With r²SCAN, we obtain for the (01-12) face of Mo₂Rb₃N₅ (space group R-3c) an ionization energy of 2.82 eV.

With r²SCAN, we obtain for the (01-11) face of Be₂MgN₂ (space group P-3m1) an ionization energy of 4.10 eV.

Calculations on the (101) face of NbGaLiN₃ (space group P2₁) with r²SCAN yield an ionization energy of 5.68 eV.

Calculations on the (121) face of NiMgLi₂O₄ (space group P2/c) (NM calculation) with r²SCAN yield an ionization energy of 5.70 eV.

With r²SCAN+U, we obtain for the (010) surface of NaCuO2 (space group Cmcm) an ionization energy of 4.28 eV.

With r²SCAN, we obtain for the (102) face of GaCuSi₂As₄ (space group I-42m) an ionization energy of 4.94 eV.

Calculations on the (20-1) face of AlGa₂O₄ (space group C2/m) with r²SCAN yield an ionization energy of 7.89 eV.

With r²SCAN+rVV10, we obtain for the (001) face of CaSb₂S₄ (space group C2/m) an ionization energy of 5.69 eV.